Computed values

Crystal  Space group  Functional  Result
K$_{2}$MgSnI$_{6}$  R3  r2SCAN+rVV10  cell volume per atom 42.0 Å³/atom
Pd2PtTl3  Cccm  DFT (r2SCAN)  density ρ 13.02 g/cm3; energy above the lowest-energy combination of other phases -1 meV atom⁻¹; atomization energy per atom 3.58 eV atom⁻¹; electronic density of states at the Fermi level N(E$_{F}$) 0.40 per eV per atom
Zn$_{2}$(NH$_{2}$)F$_{3}$  Pc  r2SCAN, of the electrons alone, at long wavelengths  birefringence magnitude 0.047; refractive index (RI) 1.599
NaLiZnO$_{2}$  C2/m  DFT (r2SCAN)  cell volume per atom 11.5 Å³/atom
ScMgIr$_{2}$  Fm$\bar{3}$m  DFT (r2SCAN)  density ρ 12.03 g/cm3; atomization energy per atom 5.76 eV atom⁻¹; electronic density of states at the Fermi level N(E$_{F}$) 0.398 per eV per atom
Li6Ca2MgO6  R-3  DFT (r2SCAN)  electron density-of-states effective mass 0.55 mₑ; lightest principal electron mass 0.56 mₑ; m*$_{e}$ along the heaviest axis 0.57 mₑ; energy of the next band above the CBM at the same k-point, relative to the CBM 2.11 eV; hole density-of-states effective mass 3.81 mₑ; hole effective mass in the lightest direction 1.68 mₑ
In$_{3}$P$_{2}$SBr  Pmn2$_{1}$  hybrid DFT (HSE06)  calculated direct band gap 1.74 eV
LaThSi$_{2}$  Cmcm  DFT (PBEsol)  minimum eigenvalue of the electron-phonon resistivity tensor ρ$_{e}$-ph at 300 K 31.11 μΩ·cm; resistivity anisotropy ρ$_{max}$/ρ$_{min}$ 1.63; Ziman resistivity ρ$_{e}$-ph at T = 77 K 5.84 μΩ·cm; relative temperature coefficient of the electron-phonon resistivity, d(ln ρ)/dT, at 300 K 0.37 % per K; Drude relaxation time at 300 K 15.4 fs; unscreened plasma energy ħω_p calculated with the PBEsol functional 2.94 eV